Simulation summary

Task: estimate the PET-OMat-S (machine-learned potential) result for ErPtP [F-43m].
Answer: shear modulus (Hill average) 25.40 GPa, Young's modulus (Hill average) 70.95 GPa, elastic constant C11 153.9 GPa, elastic constant C12 94.88 GPa, elastic constant C44 22.99 GPa and Poisson's ratio (Hill average) 0.397

Q: What does SevenNet-l3i5 (machine-learned potential) give for orthorhombic TiCuAl4 [Cmmm]?
A: The shear modulus (Hill average) is 37.64 GPa, the Young's modulus (Hill average) is 98.45 GPa, the Poisson's ratio (Hill average) is 0.308, the longitudinal speed of sound in a polycrystal is 6.340 km/s, the transverse speed of sound in a polycrystal is 3.341 km/s and the elastic Debye temperature is 424.3 K.